Simulation summary

Formula  System  Method  Remark  Result
polar orthorhombic ZrO2 (space group 29) with cation-site Zn at 3.12% and compensating O vacancies on 1.56% of the O sublattice  (111) thin film, in-plane biaxial strain 0%, one Zr31ZnO63 quasirandom supercell, homogeneous ferroelectric switching along the Pbcm path in which O²⁻ penetrates the cation planes  r²SCAN+rVV10  this method missed its lab check; real films switch at far lower fields  intrinsic coercive field from the path's steepest slope (forward) 13.9 MV/cm; intrinsic coercive field from the path's steepest slope (backward) 13.4 MV/cm
wurtzite-phase ZnO(10-10) carrying 3.0 terminal OH/nm², 3.0 bridging OH/nm² and 3.0 H2O/nm²  reaction O-H* + SiH3(NiPr2) → O-SiH3* + HNiPr2 (first ligand exchange), 1.34 nm² simulation cell  RPBE//r²SCAN+rVV10  r2SCAN+rVV10 missed its lab check on barriers; a higher saddle may lie on the way; a lower path may exist; the path ends above the lowest product, and the step's own rise may be far lower; the saddle covers only a later part of the step; the saddle may be that of another motion  overall barrier (largest rise from any state to a later one, desorption included) 0.86 eV